Simulation summary

[r²SCAN-D4//PBE0-D3(BJ)] gas-phase reaction TaCl4(NiPr2) → TaHCl4 + iPrN=CMe2 (remark: not checked against measurements; the saddle lies below the separated products): HTS − H_reactants at 298 K, single step = 177.1 kJ/mol
[CCSD(T)//PBE0-D3(BJ)] gas-phase reaction Zn(C2H5)(acac) → Zn(C2H5)(CH3) + CH3C(O)CHCO, acac: acetylacetonate (remark: the same calculation in ωB97M-V missed its lab check on main-group barriers; a bond opens before this saddle, over an unknown barrier): transition-state enthalpy relative to reactants at 298 K, one step = 242.5 kJ/mol
[CCSD(T)//PBE0-D3(BJ)] the gas-phase reaction Hf(nPr)Cl3 → HfHCl3 + propene (remark: not checked against measurements; the saddle lies below the separated products): HTS − H_reactants at 298 K, single step = 116.9 kJ/mol
[rev-vdW-DF2//PBE0-D3(BJ)] the gas-phase reaction Ta((CH3)3CN)(N(CH3)2)3 → TaH((CH3)3CN)(N(CH3)2)2 + CH3NCH2 (remark: the same calculation in ωB97M-V missed its lab check on main-group barriers; the saddle lies below the separated products): transition-state enthalpy relative to reactants at 298 K, one step = 172.5 kJ/mol
[ωB97M-V//ωB97X-D3(BJ)] oxidative addition CuCl(g) + N2H4(g) → Cu(NH2)2Cl(g) (remark: this method missed its lab check on activation energies; spin-contaminated): ΔH‡(298 K) relative to separated reactants on the singlet surface = 17.2 kJ/mol
[ωB97M-V//ωB97X-D3(BJ)] gas-phase ligand exchange between Si(OCH3)4 and SiH2Cl2 to form SiCl(OCH3)3 and SiH2ClOCH3 (remark: not checked against measurements; part of the path wasn't followed, so the barrier may be higher): ΔH‡(298 K) relative to separated reactants on the singlet surface = 79.3 kJ/mol
[CCSD(T)//PBE0-D3(BJ)] gas-phase reaction cyclo[CH(SiI3)CHCHCHCH] → cyclo[C(SiI2)CHCHCHCH] + HI (remark: the same calculation in ωB97M-V missed its lab check on main-group barriers): transition-state enthalpy relative to reactants at 298 K, one step = 272.6 kJ/mol
[PBE0-D3(BJ)//ωB97X-D3(BJ)] the gas-phase reaction CoCp(CO)2 + C6H5OH → Co(OC6H5)(CO)2 + CpH, second reactant: a molecular model of a phenolic hydroxyl; surface modeled: an oxidised carbon mask, or a resist (remark: not checked against measurements; part of the path wasn't followed, so the barrier may be higher): ΔH‡(298 K) relative to separated reactants on the singlet surface = 130.2 kJ/mol
[r²SCAN-D4//ωB97X-D3(BJ)] gas-phase ligand exchange between Si(CH3)4 and Si2H6 to form SiH(CH3)3 and CH3SiH2SiH3 (remark: not checked against measurements): ΔH‡(298 K) relative to separated reactants on the singlet surface = 283.3 kJ/mol
[r²SCAN-D4//PBE0-D3(BJ)] gas-phase reaction Ti(NMe2)3(OEt) → Ti(NMe2)3(OH) + C2H4 (remark: not checked against measurements): HTS − H_reactants at 298 K, single step = 253.9 kJ/mol
[PW6B95-D3(BJ)//ωB97X-D3(BJ)] vapor-phase H2 addition to RuOF4 producing RuH(OH)F4 (remark: not checked against measurements; spin-contaminated): ΔH‡(298 K) relative to separated reactants on the singlet surface = 201.6 kJ/mol
[ωB97M-V] the gas-phase reaction SiH2I2 → SiHI + HI (remark: not checked against measurements; the saddle lies below the separated products): HTS − H_reactants at 298 K, single step = 241.0 kJ/mol, one-step Gibbs energy of the transition state relative to the reactants at 298 K and 1 bar = 236 kJ/mol, one-step Gibbs energy of the transition state relative to the reactants at 500 K and 1 bar = 233 kJ/mol, one-step Gibbs energy of the transition state relative to the reactants at 700 K and 1 bar = 230 kJ/mol, ΔS^‡ for one step at 298 K, 1 bar = 16 J/(mol K)
[ωB97M-V//ωB97X-D3(BJ)] the gas-phase ligand exchange Pt(CH2CHCH2)2 + Al(CH3)3 → Pt(CH2CHCH2)(CH3) + Al(CH2CHCH2)(CH3)2 (remark: not checked against measurements; the saddle lies below the separated products): ΔH‡(298 K) relative to separated reactants on the singlet surface = 20.4 kJ/mol
[PBE0-D3(BJ)//ωB97X-D3(BJ)] the gas-phase reaction WCl5 + cyclo[NHSiH2NHSiH2] → W(NHSiH2NHSiH2Cl)Cl4, second reactant: a molecular model of a silazane ring of two Si; surface modeled: silicon nitride (remark: not checked against measurements; a structure keeps a stray imaginary mode; strong spin-orbit coupling is left out): enthalpy of the doublet transition state relative to the separated reactants at 298 K = -68.9 kJ/mol
[RPBE//PBE0-D3(BJ)] gas-phase reaction CH2CHCHCCCH2 → CH2CHCCCCH + H2 (remark: the same calculation in ωB97M-V missed its lab check on main-group barriers): transition-state enthalpy relative to reactants at 298 K, one step = 322.8 kJ/mol
[r²SCAN-D4//PBE0-D3(BJ)] gas-phase reaction SnH3Ph → SnH2 + C6H6 (remark: not checked against measurements): HTS − H_reactants at 298 K, single step = 189.8 kJ/mol
[PBE0-D3(BJ)] gas-phase reaction TeH(NMe2) → Te + HNMe2 (remark: not checked against measurements; the products need a change of spin): HTS − H_reactants at 298 K, single step = 129.9 kJ/mol, ΔS^‡ for one step at 298 K, 1 bar = -5 J/(mol K)
[ωB97M(2)//PBE0-D3(BJ)] gas-phase reaction BaEt2 → BaHEt + C2H4 (remark: not checked against measurements; the saddle lies below the separated products): HTS − H_reactants at 298 K, single step = 80.2 kJ/mol
[PBE0-D3(BJ)//ωB97X-D3(BJ)] oxidative addition PtCl2(CO)2(g) + SiH4(g) → PtH(SiH3)Cl2(CO)2(g) (remark: the same calculation in ωB97M-V missed its lab check on activation energies): ΔH‡(298 K) relative to separated reactants on the singlet surface = 86.6 kJ/mol
[r²SCAN-D4//PBE0-D3(BJ)] gas-phase reaction SnMe3(NHEt) → SnMe3(NH2) + C2H4 (remark: not checked against measurements): HTS − H_reactants at 298 K, single step = 242.3 kJ/mol
[r²SCAN-D4//PBE0-D3(BJ)] gas-phase reaction SiH3(iBu) → SiH4 + Me2C=CH2 (remark: not checked against measurements): HTS − H_reactants at 298 K, single step = 271.2 kJ/mol
[r²SCAN-D4//PBE0-D3(BJ)] gas-phase reaction ZrCl3(NMe2) → ZrHCl3 + MeN=CH2 (remark: not checked against measurements; the saddle lies below the separated products): HTS − H_reactants at 298 K, single step = 184.5 kJ/mol
[ωB97M-V//PBE0-D3(BJ)] gas-phase reaction Sn(vinyl)Cl3 → SnHCl3 + C2H2 (remark: not checked against measurements): HTS − H_reactants at 298 K, single step = 353.2 kJ/mol, one-step Gibbs energy of the transition state relative to the reactants at 298 K and 1 bar = 354 kJ/mol, one-step Gibbs energy of the transition state relative to the reactants at 500 K and 1 bar = 354 kJ/mol, one-step Gibbs energy of the transition state relative to the reactants at 700 K and 1 bar = 352 kJ/mol
[ωB97M(2)//PBE0-D3(BJ)] the gas-phase reaction SiH3(OPh) → SiH2 + phenol (remark: not checked against measurements): HTS − H_reactants at 298 K, single step = 329.1 kJ/mol